Simulation summary

1. dimer-reconstructed Si(100)-(2×1) surface with each dimer atom capped by one H, etch step (*Si)2(*SiH)SiF + HF(g) → (*Si)2SiF2 + *SiH2 (HF breaking the Si-Si dimer bond; biaxially strained by -2%), 1.14 nm² surface cell: RPBE//r²SCAN+rVV10 (remark: not checked against measurements) adsorption energy before reaction (negative if bound) -0.05 eV, reaction energy (from the separated reactants to the product) -0.87 eV